Calculated properties

When SiMe3(NMe2) adsorbed on fluorinated monoclinic ZrO2(-111), with 18.0 F per nm² (molecular adsorption, coverage 0.75 nm⁻²) is calculated with r2SCAN+rVV10 (remark: the surface is metastable, as it has a lower form; a bond of the surface opens), the shortest bond from adsorbate N to surface Zr is 2.60 angstrom, the largest change in Si-N bond length on adsorption is 0.120 angstrom, the largest change in C-N bond length on adsorption is 0.046 angstrom and the largest change in C-H bond length on adsorption is -0.016 angstrom.